PBEsol gives rhombohedral AlInB2O6 (space group R-3, no. 148) a hole conductivity effective mass (directional harmonic mean) of 2.605 m_e, a Hill shear modulus of 99.73 GPa, a VRH-averaged elastic modulus E of 254.8 GPa, a Γ-point frequency of the computational cell's topmost phonon branch of 1244 1/cm, a formation energy referenced to the R-3c phases of InBO3 and AlBO3 of -6.996 meV/atom and a ν_H of 0.278.

BLYP gives rhombohedral NaScSTe (space group R3m, no. 160) a hole conductivity effective mass (directional harmonic mean) of 0.376 m_e.

r2SCAN+D3(BJ) predicts that monoclinic Pb2SnSiCl12 (space group C2, no. 5) (remark: doubtful) has a hole conductivity effective mass (directional harmonic mean) of 3.361 m_e.

vdW-DF-C09 gives rhombohedral Pb5SSe2Te2 (space group R3m, no. 160) (remark: doubtful) a hole conductivity effective mass (directional harmonic mean) of 0.111 m_e.

WC predicts that rhombohedral Li2TaNbO6 (lithium tantalum niobium oxide) (space group R-3, no. 148) has a hole conductivity effective mass (directional harmonic mean) of 1.786 m_e.

LAK gives PbCdHgSeTe2 (space group Cm) (remark: doubtful) a hole conductivity effective mass (directional harmonic mean) of 0.618 m_e.

PBE+D3(BJ) predicts that MgLa2O4 (space group I4/mmm) (remark: doubtful) has a hole conductivity effective mass (directional harmonic mean) of 1.836 m_e.

LDA gives tetragonal Cs2RbTaO8 (cesium rubidium tantalum oxide) (space group I-42m, no. 121) (remark: doubtful) a hole conductivity effective mass (directional harmonic mean) of 5.730 m_e.

PBEsol predicts that tetragonal GeHfSn2O8 (space group P-4m2, no. 115) (remark: doubtful) has a hole conductivity effective mass (directional harmonic mean) of 3.810 m_e.

SCAN gives orthorhombic Hf4Sn2SiGeO16 (space group Pmmm, no. 47) a hole conductivity effective mass (directional harmonic mean) of 1.694 m_e.

PBE predicts that orthorhombic InPbI3 (indium lead iodide) (space group Cmcm, no. 63) has a hole conductivity effective mass (directional harmonic mean) of 1.560 m_e and a Γ-point frequency of the computational cell's topmost phonon branch of 96.22 1/cm.

PBE predicts that beta-quartz SiO2 (remark: doubtful) has a hole conductivity effective mass (directional harmonic mean) of 3.014 m_e.

rev-vdW-DF2 gives monoclinic Hf2SnS6 (hafnium tin sulfide) (space group C2/m, no. 12) a hole conductivity effective mass (directional harmonic mean) of 0.654 m_e.

r2SCAN predicts that rhombohedral Sc2InAlN4 (scandium indium aluminum nitride) (space group R-3m, no. 166) has a hole conductivity effective mass (directional harmonic mean) of 0.652 m_e.

r2SCAN gives monoclinic GeSn5N8 (space group Pm, no. 6) (remark: doubtful) a hole conductivity effective mass (directional harmonic mean) of 2.149 m_e.

GFN1-xTB (tight binding) predicts that orthorhombic Ag5Cl3IBr (space group Imm2, no. 44) (remark: doubtful) has a hole conductivity effective mass (directional harmonic mean) of 0.934 m_e.

PBE+D3(BJ) gives a 2D form of trigonal CuI (copper iodide) (space group P3m1, no. 156) (2 layers) a hole conductivity effective mass (directional harmonic mean) of 0.520 m_e.

PBE+D3(BJ) gives a 2D form of orthorhombic CuTeBr (space group Fddd, no. 70) (2 layers) a hole conductivity effective mass (directional harmonic mean) of 1.550 m_e.

PBEsol gives rhombohedral Zn2HfGeO6 (space group R3, no. 146) a hole conductivity effective mass (directional harmonic mean) of 3.441 m_e, a Hill shear modulus of 94.95 GPa, a VRH-averaged elastic modulus E of 247.9 GPa, a Γ-point frequency of the computational cell's topmost phonon branch of 750.9 1/cm, a formation energy referenced to the R3c phases of ZnHfO3 and ZnGeO3 of -7.609 meV/atom and a ν_H of 0.305.

r2SCAN gives orthorhombic Al2Cl3F3 (space group Fmmm, no. 69) (remark: doubtful) a hole conductivity effective mass (directional harmonic mean) of 0.952 m_e.

PBEsol predicts that a 2D form of Mo4TeS3Se4 has a hole conductivity effective mass (directional harmonic mean) of 0.669 m_e and an E_mix (reference: MoSSe and MoTeSe sheets of the same type) of 4.307 meV/atom.

PBEsol predicts that orthorhombic HfZr2N4 (hafnium zirconium nitride) (space group Imma, no. 74) (remark: doubtful) has a hole conductivity effective mass (directional harmonic mean) of 0.614 m_e.

PBE gives CaCO3 (space group Pnma) (remark: doubtful) a hole conductivity effective mass (directional harmonic mean) of 2.867 m_e.

LDA gives a 2D form of triclinic As2S3 (space group P-1, no. 2) (1 layer) a hole conductivity effective mass (directional harmonic mean) of 1.047 m_e.

r2SCAN predicts that monoclinic WMo3O12 (tungsten molybdenum oxide) (space group Cm, no. 8) has a hole conductivity effective mass (directional harmonic mean) of 1.759 m_e.

LAK gives monoclinic Ge3HfSi2N8 (space group C2, no. 5) (remark: doubtful) a hole conductivity effective mass (directional harmonic mean) of 1.605 m_e.

PBEsol predicts that rhombohedral AlIn2GaO6 (aluminum indium gallium oxide) (space group R3, no. 146) (remark: doubtful) has a hole conductivity effective mass (directional harmonic mean) of 1.855 m_e.

r2SCAN gives monoclinic LaLu5Al2O12 (lanthanum lutetium aluminum oxide) (space group Cm, no. 8) (remark: doubtful) a hole conductivity effective mass (directional harmonic mean) of 2.100 m_e.

r2SCAN predicts that monoclinic K4AgAuP2 (potassium silver gold phosphide) (space group C2/m, no. 12) (remark: doubtful) has a hole conductivity effective mass (directional harmonic mean) of 1.744 m_e.

r2SCAN gives cubic CsK3Cl4 (cesium potassium chloride) (space group Im-3m, no. 229) a hole conductivity effective mass (directional harmonic mean) of 1.657 m_e and a formation energy referenced to the Pm-3m phases of CsCl and KCl of 34.72 meV/atom.

optB88-vdW gives monoclinic W2Se3S (space group Cm, no. 8) a hole conductivity effective mass (directional harmonic mean) of 0.785 m_e.

PBE predicts that monoclinic Ga3Al5Sb8 (gallium aluminum antimonide) (space group Cm, no. 8) has a hole conductivity effective mass (directional harmonic mean) of 0.077 m_e.